{"compound": "Pb2SnS2Se", "space_group": "P-3m1", "system": "(10-10) surface, 10.9 Å film", "method": "HISS", "calculated direct band gap [eV]": 1.352}
{"compound": "Al5P2Sb3", "space_group": "R3m", "system": "(11-20) surface, 6.2 Å film", "method": "LDA", "remark": "doubtful: the gap is so narrow that the bands may be crossed or inverted", "calculated direct band gap [eV]": 0.144}
{"compound": "Cd5S2Se2Te", "space_group": "Cm", "method": "HISS", "calculated direct band gap [eV]": 1.571, "hole effective mass mh* harmonically averaged over directions [m₀]": 0.371}
{"compound": "orthorhombic C1 Ge1 Si2 (110)", "space_group": "Fmm2", "system": "4.9 Å thick film", "method": "HSE06", "calculated direct band gap [eV]": 0.638}
{"compound": "cubic Cl1 Tl1", "space_group": "Fm-3m", "experiment": "Cl1 Tl1 (Pm-3m): smallest direct gap 3.42 eV", "method": "GW (G0W0@PBE)", "calculated direct band gap [eV]": 3.815}
{"compound": "anatase TiO2", "space_group": "I41/amd", "experiment": "smallest direct gap 3.5 eV (anatase)", "method": "r2SCAN", "calculated direct band gap [eV]": 2.876}
{"compound": "Cs2NaVO4", "space_group": "P21/m", "system": "(010) surface, 6.1 Å film", "method": "PBEsol", "calculated direct band gap [eV]": 3.717}
{"compound": "orthorhombic Na1 O1 (010)", "space_group": "Immm", "system": "4.8 Å thick film", "method": "HSE06", "calculated direct band gap [eV]": 3.009}